Simulation summary

Formula; System; Method; Remark; Result
gas-phase reaction Hf(MeCp)2(CH3)2 + HOSiH2OSiH2OH → Hf(OSiH2OSiH2OH)(MeCp)2(CH3) + CH4; "second reactant: a molecular model of a pair of neighbouring silanols; surface modeled: silica"; PBE0-D3(BJ)//ωB97X-D3(BJ); not checked against measurements; ΔHr(T = 298 K) -207.6 kJ mol⁻¹
gas-phase ligand exchange Ti(N(CH3)2)4 + Al(CH3)3 → Ti(N(CH3)2)3(CH3) + Al(N(CH3)2)(CH3)2; -; r2SCAN-D4//ωB97X-D3(BJ); not checked against measurements; ΔHr(T = 298 K) 7.8 kJ mol⁻¹
the gas-phase addition RuOF4 + HCl → Ru(OH)ClF4; -; PBE0-D3(BJ)//ωB97X-D3(BJ); "not checked against measurements; spin-contaminated"; ΔHr(T = 298 K) 26.3 kJ mol⁻¹
gas-phase oxidative addition Ir(EtCp) + HCl → IrH(EtCp)Cl; -; PBE0-D3(BJ)//ωB97X-D3(BJ); "the same calculation in ωB97M-V missed its lab check on transition metals' reaction enthalpies; strong spin-orbit coupling is left out"; ΔHr(T = 298 K) -349.4 kJ mol⁻¹
bimolecular gas-phase abstraction step SiCl₃ + TiF₄ → SiCl₃F + TiF₃; -; PBE0-D3(BJ)//ωB97X-D3(BJ); the same calculation in ωB97M-V missed its lab check on transition metals' reaction enthalpies; ΔHr(T = 298 K) -80.2 kJ mol⁻¹
gas-phase reaction cyclo[C(CH3)CH2CH2CHCHCH] → cyclo[C(CH3)CH2CHCHCHCH] + H; -; PBE0-D3(BJ); -; "ΔHr(T = 298 K) 293.2 kJ mol⁻¹; reaction entropy ΔS at T = 298 K and p = 1 bar 113 J/(mol K)"
bimolecular gas-phase abstraction step SiH₃ + RuF₅ → SiH₃F + RuF₄; -; r2SCAN-D4//ωB97X-D3(BJ); the same calculation in ωB97M-V missed its lab check on transition metals' reaction enthalpies; ΔHr(T = 298 K) -319.8 kJ mol⁻¹
the gas-phase reaction Al(EtCp) → Al(CH3) + cyclo[C(CH2)CHCHCHCH]; -; PBE0-D3(BJ); not checked against measurements; "ΔHr(T = 298 K) 270.1 kJ mol⁻¹; reaction entropy ΔS at T = 298 K and p = 1 bar 168 J/(mol K)"
gas-phase reaction Al(N(CH3)2)2(dmap) → Al(N(CH3)2)2 + dmap; dmap: 1-dimethylamino-2-propoxide; PBE0-D3(BJ); not checked against measurements; "ΔHr(T = 298 K) 533.6 kJ mol⁻¹; reaction entropy ΔS at T = 298 K and p = 1 bar 227 J/(mol K)"
the gas-phase reaction Si(OCH3)3(CH2CH2CH3) + Si(O)(OSiH3)2 → Si(OCH3)(OSiH3)2(OSi(OCH3)2(CH2CH2CH3)); "second reactant: a molecular model of a silanone, which is an Si=O; surface modeled: silica"; PBE0-D3(BJ)//ωB97X-D3(BJ); not checked against measurements; ΔHr(T = 298 K) -338.4 kJ mol⁻¹
gas-phase reaction Al(dmap)I2 → Al(CH3N(CH2)CH3)I2 + CH3CHO; dmap: 1-dimethylamino-2-propoxide; RPBE//PBE0-D3(BJ); not checked against measurements; ΔHr(T = 298 K) 186.1 kJ mol⁻¹
gas-phase reaction Pt(MeCp)(CH3)3 → Pt(MeCp)(CH3)2 + CH3; -; optB88-vdW//PBE0-D3(BJ); not checked against measurements; ΔHr(T = 298 K) 212.7 kJ mol⁻¹